Computed values

At the r2SCAN level, BN (Fm-3m) shows a density ρ of 3.87 g cm⁻³, an energy relative to competing phases of 1936 meV/atom and a cohesive energy (E_coh) of 4.93 eV atom⁻¹. When BN (cubic, F-43m) is measured, the density is 3.48 g/cm³ (theoretical full density). When BN (phase not stated) is measured, the cohesive energy is 309 kcal/mol, or 6.7 eV per atom. According to r2SCAN, Mn5Ge (No. 2) has a site magnetic moment (max.) of 3.68 Bohr magnetons, a magnetic polarization J of 0.00 T, a magnitude of the spin polarization at the Fermi level of 0.00 % and a FM stabilisation energy against the most favourable competing order of -173 meV per magnetic atom. According to HSE06, GaPSe2S2 (No. 14) has a net spin moment of 0.00 μ_B/atom. According to r2SCAN, ZnCo3B2 (No. 12) has a shear elastic modulus of 107.4 GPa and a Young's modulus of 276 GPa.